{"compound": "LaMoO4", "space_group": "I41/a", "method": "r²SCAN+U", "La 5d PDOS per atom integrated over occupied states": 1.1, "La 5d-band center vs. VBM (occupied states) [eV]": -5.07, "La 4f PDOS per atom integrated over occupied states": 0.2, "La 4f-band center vs. VBM (occupied states) [eV]": -4.07, "Mo 4d PDOS per atom integrated over occupied states": 3.6, "Mo 4d-band center vs. VBM (occupied states) [eV]": -5.42}